First-principles data

crystal	symmetry	system	method	remark	result
MoRu3	P63/mmc	-	DFT (PBE)	-	volume 14 Å³/atom
ordered Ge$_{0.75}$Si$_{0.25}$ (10$\bar{1}$0) surface	P6$_{3}$mc	hydrogen-terminated film, 6.8 Å thick	HSE06@PBE	-	electron affinity 3.2 eV
PtNiCu$_{2}$ (010) surface	C2/m	slab thickness = 3.9 Å	optB88-vdW	-	net magnetic moment 0.2 μB/atom
ordered HfS$_{1.5}$Se$_{0.5}$	-	neutral S vacancy (VS) (site 1 of 3) in a sheet, 36-atom supercell	r2SCAN+D3(BJ)	doubtful: the moment doesn't fit the electron count, so bands are partly filled on this k-mesh	net spin moment of the cell 1 μB; largest spin moment on one atom 0.048 μB
Li$_{2}$CoCl$_{4}$	Cmmm	-	r2SCAN meta-GGA	-	calculated gap between filled and empty levels 0.869 eV
ordered HgS$_{0.5}$Se$_{0.5}$	P3m1	-	PET-OMAD-S (machine-learned potential)	-	shear modulus (Hill average) 13.74 GPa; Young's modulus (Hill average) 37.98 GPa; elastic constant C11 71.96 GPa; elastic constant C12 47.31 GPa; elastic constant C13 39.34 GPa; elastic constant C33 85.45 GPa
ordered Sc$_{0.5}$In$_{0.5}$N (11$\bar{2}$0) surface	R$\bar{3}$m	slab thickness = 4.9 Å	DFT (PBE)	-	work function 4.1 eV
Hf2Si	I4/mcm	neutral H interstitial, 24-atom cell, Si-rich	DFT-LDA	-	formation energy -1.1 eV
titanium monoboride (010) surface	Pnma	slab thickness = 9.1 Å	DFT (PBE)	-	work function 3.9 eV
Au3Li	Pm-3m	(111) surface, 9.2 Å film	DFT (PBE)	doubtful	density of states within about 0.2 eV of the Fermi level 0.289 states/eV per atom
Fe3Co	-	(010) film, about 8 Å thick ({110} on the underlying cubic axes), with Cu for the outermost Co	DFT (PBE)	-	mean distance to the nearest neighbour 2.434 Å; height between the outermost atoms 6.040 Å; distance from a replaced site to the nearest atom of the rest of the film 2.484 Å
Ga$_{4}$AlPAs$_{4}$ (010) surface	Cm	slab thickness = 4.0 Å	HSE06@PBE	-	calculated band gap 2.4 eV
Al$_{2}$AsN (010) surface	Cm	slab thickness = 8.9 Å	DFT-LDA	-	calculated smallest direct gap 0.483 eV
Sr$_{2}$CuO$_{4}$	-	film, in (001) orientation,, slab thickness of about 12 Å, surface indexed in the ordered cell	r2SCAN meta-GGA	doubtful	work function 3.9 eV
Cd2STe	P3m1	neutral H interstitial, 36-atom cell, from the pure elements	DFT-LDA	-	formation energy 1.2 eV
GeBi$_{2}$Sb$_{2}$Te$_{7}$	P$\bar{3}$m1	-	rev-vdW-DF2	-	lattice constant a 4.346 Å; lattice constant c 23.83 Å